Ta2Si [I4/mcm], free-standing 0.29 nm thick (110) film, 3 atomic layers, both faces Ta-terminated and cut 0.75 Å above the next Si layer by RPBE on rescaled r2SCAN geometries (remark: the relaxation wasn't fully converged; functionals differ widely on its moments; another spin state competes) -> largest local magnetic moment on any atom 0.13 Bohr magnetons, min. on-site moment μ_min (negative if antiparallel to μ_max) 0.00 Bohr magnetons, summed site magnetic moments Σm_i per 4-atom cell 0.16 Bohr magnetons
OsAl [#221], free-standing 0.81 nm diameter [111] nanowire, 20 atoms per unit cell, composition Al10Os10 by DFT-r2SCAN (remark: partly reconstructed from the ideal cut; magnetic here, unlike the bulk, perhaps spuriously; functionals differ widely on its moments; another spin state competes; another spin state is nearly tied, and may conduct very differently) -> largest local magnetic moment on any atom 0.72 Bohr magnetons, min. on-site moment μ_min (negative if antiparallel to μ_max) -0.20 Bohr magnetons, summed site magnetic moments Σm_i per 20-atom cell 0.68 Bohr magnetons